- SrRh2Ge2 (space group I4/mmm, No. 139): r²SCAN heat of formation -0.85 eV atom⁻¹
- Se2Br2 (space group Aea2, No. 41): r2SCAN+rVV10 heat of formation -0.07 eV atom⁻¹